Simulation summary

Cd3MgO6Sn2 (space group P4mm, No. 99)
functional: rVV10
electronic DOS in a window of about ±0.4 eV centered on the Fermi energy: 0.076 states/eV per atom

NbO4V (space group I41md, No. 109)
functional: revPBE
electronic DOS in a window of about ±0.4 eV centered on the Fermi energy: 0.369 states/eV per atom
degree of spin polarisation around EF: 88.55 %
maximum local spin moment: 1.630 Bohr magnetons

C2TiW3 (space group P63/mmc, No. 194), constrained to the HfW3C2 lattice
functional: BLYP
electronic DOS in a window of about ±0.4 eV centered on the Fermi energy: 0.831 states/eV per atom

4H-BaO3Ru, +3% (0001) biaxial strain, out-of-plane dimension fixed
functional: GGA-PBEsol
remark: doubtful
electronic DOS in a window of about ±0.4 eV centered on the Fermi energy: 0.638 states/eV per atom

CuFe6Sn4 (space group R-3m, No. 166)
functional: RPBE
electronic DOS in a window of about ±0.4 eV centered on the Fermi energy: 0.580 states/eV per atom
degree of spin polarisation around EF: -22.64 %
maximum local spin moment: 2.174 Bohr magnetons

SeTeTi (space group Pm, No. 6)
functional: r2SCAN+rVV10
electronic DOS in a window of about ±0.4 eV centered on the Fermi energy: 0.375 states/eV per atom

La5Pb3 (space group P63/mcm, No. 193)
functional: SCAN
electronic DOS in a window of about ±0.4 eV centered on the Fermi energy: 0.901 states/eV per atom

MoCoB (space group Pnma), -0.5% biaxial strain in the (010) plane
functional: GGA-PBE
electronic DOS in a window of about ±0.4 eV centered on the Fermi energy: 0.553 states/eV per atom
energy difference ΔE with respect to the unstrained lattice: 0.778 meV per atom
mean in-plane stress (negative in compression): -2.456 GPa

C2TaTi (space group P2/m, No. 10), +1.5% [001] uniaxial strain
functional: DFT-LDA
electronic DOS in a window of about ±0.4 eV centered on the Fermi energy: 0.297 states/eV per atom

alpha-AgF2 (space group Pbca, No. 61)
functional: DFT-LDA
electronic DOS in a window of about ±0.4 eV centered on the Fermi energy: 0.663 states/eV per atom

B6N5Sb (space group Cm)
functional: GFN1-xTB (tight binding)
remark: doubtful: it relaxed to a cell whose proportions differ from the given one's by over 8%
electronic DOS in a window of about ±0.4 eV centered on the Fermi energy: 0.113 states/eV per atom

CGe11 (space group P3m1, No. 156)
functional: SCAN
electronic DOS in a window of about ±0.4 eV centered on the Fermi energy: 0.074 states/eV per atom

Mn2Se4Zn (space group Fd-3m, No. 227)
functional: GGA-PBE
electronic DOS in a window of about ±0.4 eV centered on the Fermi energy: 0.436 states/eV per atom
degree of spin polarisation around EF: 52.50 %
maximum local spin moment: 3.998 Bohr magnetons

HfTi5C3N3 (space group Cm), +3.6% biaxial strain in the (100) plane
functional: r2SCAN meta-GGA
electronic DOS in a window of about ±0.4 eV centered on the Fermi energy: 0.313 states/eV per atom
energy difference ΔE with respect to the unstrained lattice: 44.87 meV per atom
mean in-plane stress (negative in compression): 18.00 GPa

ordered Zr0.25Ti0.75Se2 (space group P-4m2, No. 115), +2% biaxial strain parallel to (100)
functional: GFN1-xTB (tight binding)
electronic DOS in a window of about ±0.4 eV centered on the Fermi energy: 1.001 states/eV per atom
energy difference ΔE with respect to the unstrained lattice: 4.602 meV per atom
mean in-plane stress (negative in compression): 1.645 GPa

Ni3RuSi8 (space group C2/m, No. 12), 4.5 GPa
functional: GGA-PBEsol
electronic DOS in a window of about ±0.4 eV centered on the Fermi energy: 0.209 states/eV per atom

SnTiNb2S8 (space group P3m1), on the lattice of SnZrNb2S8
functional: PBE+D3(BJ)
electronic DOS in a window of about ±0.4 eV centered on the Fermi energy: 0.388 states/eV per atom

Ba10InAl10Bi (space group Pmm2), +0.8% biaxial strain in the (001) plane
functional: GGA-PBEsol
electronic DOS in a window of about ±0.4 eV centered on the Fermi energy: 0.534 states/eV per atom
energy difference ΔE with respect to the unstrained lattice: 0.926 meV per atom
mean in-plane stress (negative in compression): 0.569 GPa

BiNbTe4 (space group P21/m)
functional: r2SCAN meta-GGA
electronic DOS in a window of about ±0.4 eV centered on the Fermi energy: 0.659 states/eV per atom

ReMoSe4 (space group Pmma), at 2 GPa
functional: rVV10
electronic DOS in a window of about ±0.4 eV centered on the Fermi energy: 0.406 states/eV per atom

NbS4Te4W3 (space group Pm, No. 6)
functional: LAK
electronic DOS in a window of about ±0.4 eV centered on the Fermi energy: 0.316 states/eV per atom

PdS2 (space group Pa-3, No. 205), constrained to the PdSe2 lattice
functional: GGA-PBE
electronic DOS in a window of about ±0.4 eV centered on the Fermi energy: 0.612 states/eV per atom

IrO8RuW2 (space group Cmm2, No. 35)
functional: AM05
remark: doubtful
electronic DOS in a window of about ±0.4 eV centered on the Fermi energy: 0.345 states/eV per atom

S2Se3Sn4Te3 (space group P3m1, No. 156)
functional: PBE+D3(BJ)
electronic DOS in a window of about ±0.4 eV centered on the Fermi energy: 0.315 states/eV per atom

O8RhSbSr4 (space group C2/m, No. 12), +1.5% [010] uniaxial strain
functional: GGA-PBEsol
remark: doubtful
electronic DOS in a window of about ±0.4 eV centered on the Fermi energy: 0.132 states/eV per atom

C5Si4Ta2 (space group R-3m, No. 166), 1.5 GPa
functional: GGA-PBEsol
electronic DOS in a window of about ±0.4 eV centered on the Fermi energy: 0.178 states/eV per atom

Pt2NiAg2Cu7 (space group Pmm2)
functional: AM05
electronic DOS in a window of about ±0.4 eV centered on the Fermi energy: 0.462 states/eV per atom

Fe (space group I4/mmm, No. 139)
functional: RPBE
electronic DOS in a window of about ±0.4 eV centered on the Fermi energy: 1.257 states/eV per atom
maximum local spin moment: 1.651 Bohr magnetons
measured: Fe (γ, Fm-3m): ordered moment = 0.7 μB (for Fe, neutron diffraction)

CoNi2RuSi8 (space group P2/m, No. 10)
functional: MS2
electronic DOS in a window of about ±0.4 eV centered on the Fermi energy: 0.260 states/eV per atom

C7Hf3Nb2Ti2 (space group Imm2, No. 44), +1.5% biaxial strain parallel to (001)
functional: GGA-PBEsol
electronic DOS in a window of about ±0.4 eV centered on the Fermi energy: 0.249 states/eV per atom
energy difference ΔE with respect to the unstrained lattice: 9.143 meV per atom
mean in-plane stress (negative in compression): 8.661 GPa

CGeSi2 (space group Cm, No. 8), -2% biaxial strain parallel to (001)
functional: GFN1-xTB (tight binding)
electronic DOS in a window of about ±0.4 eV centered on the Fermi energy: 0.091 states/eV per atom

Pt3Zn7 (space group Im-3m, No. 229)
functional: PW91
electronic DOS in a window of about ±0.4 eV centered on the Fermi energy: 0.352 states/eV per atom